Calculations on the point defect Nᵢ× in ruthenium oxide (#205) (supercell size: 24 atoms) with r2SCAN yield a DOS within ~0.4 eV of EF of 0.459 states/eV per atom.

Calculations on HfWO₄ (#65) with PBEsol (remark: doubtful) yield a DOS within ~0.4 eV of EF of 0.596 states/eV per atom.

With r2SCAN, we obtain for ruthenium sesquioxide (#15) a DOS within ~0.4 eV of EF of 0.330 states/eV per atom.

With PBEsol, we obtain for Si substituting for In (site 1 of 2) in In3GaTe4 (P-1) (1 in 12) a DOS within ~0.4 eV of EF of 0.413 states/eV per atom.

Calculations on ThNi (#62) with PBEsol yield a DOS within ~0.4 eV of EF of 0.955 states/eV per atom.

Calculations on Sn₃SiGe₄ (#215) with LDA yield a DOS within ~0.4 eV of EF of 0.058 states/eV per atom and an excess enthalpy over a mechanical mixture of F4̄3m SiGe and F4̄3m SnGe of 26.09 meV/atom.

With r2SCAN, we obtain for the point defect In_Sn in ThCoSn (#189) (1 of 9 replaced) a DOS within ~0.4 eV of EF of 0.458 states/eV per atom.

Calculations on Zr2Ti3 (Cm) with r²SCAN+rVV10 yield a DOS within ~0.4 eV of EF of 1.093 states/eV per atom.

Calculations on the point defect V_Ir× in IrAuAg₂ (#25) (supercell size: 32 atoms) with PBE yield a DOS within ~0.4 eV of EF of 0.658 states/eV per atom.

Calculations on CsCl-type YCu with r2SCAN yield a DOS within ~0.4 eV of EF of 0.622 states/eV per atom.

Calculations on TiVSi₄ (#13) with WC yield a DOS within ~0.4 eV of EF of 0.368 states/eV per atom.

With PBE, we obtain for a neutral N-on-C antisite in Ti3CN2 (C2/m) (30-atom cell) a DOS within ~0.4 eV of EF of 0.356 states/eV per atom.

With rSCAN, we obtain for LaNi₂P₂ (#139) a DOS within ~0.4 eV of EF of 0.428 states/eV per atom.

With r2SCAN, we obtain for NbTi₃O₈ (#65) (remark: doubtful: the average over energy may be far from the value at the Fermi level itself, and can even change the other way) a DOS within ~0.4 eV of EF of 0.501 states/eV per atom.

With PBE, we obtain for Au₂PbPSb (#38) a DOS within ~0.4 eV of EF of 0.361 states/eV per atom.

Calculations on the point defect P_S in pyrite-type nickel disulphide (1 of 16 replaced) with PBEsol yield a DOS within ~0.4 eV of EF of 0.686 states/eV per atom.

With LDA, we obtain for CdI2-type iridium ditelluride a DOS within ~0.4 eV of EF of 0.529 states/eV per atom.

With PBE, we obtain for lutetium nickel borocarbide (#139) (remark: doubtful) a DOS within ~0.4 eV of EF of 0.390 states/eV per atom.

Calculations on tantalum metal (#229) with PBE yield a DOS within ~0.4 eV of EF of 1.247 states/eV per atom.

Calculations on MgGa₃ (#194) with LDA (remark: doubtful) yield a DOS within ~0.4 eV of EF of 0.430 states/eV per atom.

With r²SCAN+rVV10, we obtain for the point defect Sb_Mo in NbMoN₂ (#25) (with 25% antimony) a DOS within ~0.4 eV of EF of 0.366 states/eV per atom.

Calculations on ruthenium tribromide (#193) (with +1.2% equibiaxial strain applied parallel to (0001)) with PW91 (remark: doubtful) yield a DOS within ~0.4 eV of EF of 0.621 states/eV per atom.

With LAK, we obtain for Sn substituting for Ti in TiZrCN (R3m) (25% Sn) a DOS within ~0.4 eV of EF of 0.294 states/eV per atom.

Calculations on TiVCN (#123) with rev-vdW-DF2 yield a DOS within ~0.4 eV of EF of 0.535 states/eV per atom.

With PBE, we obtain for the point defect P_S in NbSnS₂Se₂ (#10) (1 of 8 replaced) a DOS within ~0.4 eV of EF of 0.353 states/eV per atom.

Calculations on the point defect V_N× in Zr₂AlN (#194) (supercell size: 32 atoms) with PBE yield a DOS within ~0.4 eV of EF of 0.507 states/eV per atom.

With PBEsol, we obtain for the point defect B_Si (4-fold site) in Si₂CGe (#156) (1 of 18 replaced) (remark: doubtful) a DOS within ~0.4 eV of EF of 0.210 states/eV per atom.

Calculations on Pt6SiGe3 (C2/m) with r2SCAN yield a DOS within ~0.4 eV of EF of 0.333 states/eV per atom.

Calculations on the point defect As_Ge in Ti₂Ta₂Si₃Ge (#6) (1 of 4 replaced) with PBE yield a DOS within ~0.4 eV of EF of 0.579 states/eV per atom.

With PBEsol, we obtain for Ga substituting for Si in CrB-type CaSi (Cmcm) (12.5% Ga) a DOS within ~0.4 eV of EF of 0.405 states/eV per atom.

With PBEsol, we obtain for Ba₂ZrRuO₆ (#123) (remark: doubtful) a DOS within ~0.4 eV of EF of 0.291 states/eV per atom, a spin polarisation near the Fermi level of -32.23 % and a maximum spin magnetic moment on a single atom of 1.034 μ_B.

With LDA, we obtain for a neutral Si vacancy (site 1 of 9) in Si3C (P3m1) (36-atom cell) a DOS within ~0.4 eV of EF of 0.169 states/eV per atom.